First-principles data

r²SCAN gives Ga4Ni3CoGe4 (space group I-42m, tetragonal) (uniaxial [110] strain of -1.2%) a density of states within about 0.4 eV of the Fermi energy of 0.455 states/eV per atom, a strain energy of 1.173 meV/atom and a uniaxial stress (tension positive) of -2.071 GPa.
optB86b-vdW predicts that Ni2CoMn3 (space group P4/mmm, tetragonal) has a density of states within about 0.4 eV of the Fermi energy of 0.842 states/eV per atom, a spin polarization near E_F of 11.95 % and a max. atomic spin moment m_s of 3.409 μ_B.
r²SCAN gives Sn3AlV4Ta4 (space group P2/m, monoclinic) a density of states within about 0.4 eV of the Fermi energy of 0.746 states/eV per atom, a highest Γ-point phonon frequency of the simulation cell of 461.4 cm^-1 and a mixing energy relative to TaVSn and TaVAl in the Imma structure of -5.629 meV/atom.
HSE06 gives LaNi2AsN (space group Cmcm) a density of states within about 0.4 eV of the Fermi energy of 0.403 states/eV per atom.
r²SCAN predicts that GaRh2BaP (space group Fmm2, orthorhombic) has a density of states within about 0.4 eV of the Fermi energy of 0.272 states/eV per atom and a highest Γ-point phonon frequency of the simulation cell of 375.7 cm^-1.
rev-vdW-DF2+SOC gives CoPtNi2N (space group P4/mmm) (remark: not the ground state) a density of states within about 0.4 eV of the Fermi energy of 1.389 states/eV per atom, a max. atomic spin moment m_s of 1.127 μ_B and a largest single-atom μ_orb (magnitude) of 0.050 μ_B.
LDA predicts that Al2V2NbTa (space group Imm2, orthorhombic) has a density of states within about 0.4 eV of the Fermi energy of 0.881 states/eV per atom.
BEEF-vdW predicts that La2Ta3NbRu6 (space group I4mm) has a density of states within about 0.4 eV of the Fermi energy of 0.669 states/eV per atom.